Calculated properties

## AcZn2GeSi (P4/nmm)
r2SCAN+rVV10 results
average volume per atom: 20.1 Å³ per atom

## CrThTe3 (Pnma)
r2SCAN fit to orders, Monte Carlo results
Curie temperature T_C by total-energy mapping: 152 K

## BaAgAs (P63/mmc)
a fit to the RPA's screening (on r2SCAN's bands) results
screening parameter: 1.23 Å⁻¹

## Cs2KGaF6 (Fm-3m)
HSE06 results
formation enthalpy: -2.94 eV/atom

## Nb2RuP3 (R32)
r2SCAN results
mass per unit volume: 6.93 g/cc
signed distance to the hull of all other phases (positive above): 117 meV atom⁻¹
cohesive energy E_c: 5.73 eV/atom
N(E_F): 0.34 per eV per atom

## BaAuI (Pnma)
HSE06 results
calculated lowest direct bandgap: 1.56 eV

## NiVCl6 (R3)
PBE+U+D3 results
remark: without LO-TO splitting
ω_max(Γ): 353 cm⁻¹

## Ba3Pd2Ag4Ge6 (I4/mmm)
r2SCAN results
magnetization M: 0.00 μB per atom